DFT results

| compound | symmetry | system | method | remark | result | experiment |
|---|---|---|---|---|---|---|
| ScPtGa | P-6m2, #187 | magnesium substitutional on scandium (MgSc), substitution level 1/12 | vdW-DF2 | - | density of states N(E) averaged over approximately EF ± 0.4 eV 0.615 states/eV per atom | - |
| Co4Pt5Ni | P4/mmm, #123 | manganese substitutional on cobalt (MnCo) (site 2 of 2), 25% Mn-doped | LDA+SOC | - | density of states N(E) averaged over approximately EF ± 0.4 eV 1.400 states/eV per atom; total spin moment ms of the cell 10.95 μB; largest local spin magnetic moment μ_spin 3.272 μB; highest atom-resolved orbital moment mL in absolute value 0.082 μB | - |
| Cd4SnS5 | I4/mmm | (110) surface, 10.9 Å film | rev-vdW-DF2 | - | density of states N(E) averaged over approximately EF ± 0.2 eV 0.084 states/eV per atom | - |
| B4Si4Ge4AsP3 | P-4, #81 | - | DFT (PBEsol) | - | average volume per atom 16 Å³ per atom | - |
| Ta2O5 | C2/m | - | MACE-MPA-0 (machine-learned potential) | - | E_form -2.9 eV/atom | Ta2O5 (phase not stated): formation enthalpy -489 kcal/mol, or -3.029 eV/atom (298 K) |
| Mg2Zn5STe6 | R3m, #160 | neutral missing tellurium atom (VTe) (site 2 of 6), cell size N_atoms = 42 | optPBE-vdW | - | theoretical largest Eg near the Fermi energy 1.274 eV; theoretical energy separation between the highest filled and lowest empty states 1.274 eV | - |
| Cs2Pt3Te4 | Fmmm, #69 | neutral oxygen at an interstitial site (O_i), cell size N_atoms = 36 | DFT (r2SCAN) | - | theoretical largest Eg near the Fermi energy 0.728 eV; theoretical energy separation between the highest filled and lowest empty states 0.728 eV | - |
| (11-20)-oriented CaZnOS surface | P6_3mc, #186 | 9.3 Å thick | r2SCAN+D3(BJ)-ATM | doubtful: it includes the strain energy of another functional's geometry | E_surf 0.9 J/m^2 | - |
| Ge2STe | R3m | (11-20) surface, 8.0 Å film | DFT (PBEsol) | - | ionization potential 4.8 eV | - |
| Ba4SrAu2O8 | I4/mmm, #139 | lanthanum substitutional on barium (LaBa), substitution level 1/12 | DFT (PBEsol) | - | substitutional energy -1.5 eV | - |
| MnRh3Zn4 | P4/mmm, #123 | neutral missing manganese atom (VMn), supercell size: 32 atoms, reference: pure elements | MACE-MPA-0 (machine-learned potential) | - | formation enthalpy 0.4 eV | - |
| (10-11)-oriented AlB2-type YSi2 surface | - | 15.7 Å thick | DFT (r2SCAN) | - | density of states N(E) averaged over approximately EF ± 0.2 eV 0.496 states/eV per atom | - |
| TiSn4Se10 | C2/m | sheet, 2 layers | HSE06+D3 | - | mean nearest-neighbor separation 2.650 Å; thickness between the outermost atoms 9.550 Å; mean interlayer distance 6.340 Å | - |
| Sn5Ge7 | Cm | - | r2SCAN+SOC | - | density of states N(E) averaged over approximately EF ± 0.4 eV 0.070 states/eV per atom | - |
| Ga6AlBN4As4 | P1 | - | DFT (PBEsol) | doubtful: it relaxed to a cell whose proportions differ from the given one's by over 8% | E_form -0.2 eV/atom | - |
| YMg7C8N16 | C2/m | middle pair | hybrid DFT (HSE06) | doubtful: it includes the strain energy of another functional's geometry | energy of the pair relative to the two isolated defects -2.435 eV | - |